DFT results

* polar orthorhombic (Pca21) ZrO2 with Ba on 6.25% of the cation sites and compensating vacancies on 3.12% of the O sites, clamped to the polar phase's (001) plane at -2% biaxial strain, in its own lowest orientation, one quasi-random Zr30Ba2O62 cell: r2SCAN+rVV10 Ba effective coordination number 6.7, average length of bonds to Ba 2.617 Å, Zr effective coordination number 6.5, average length of bonds to Zr 2.138 Å, O effective coordination number 3.2, average length of bonds to O 2.138 Å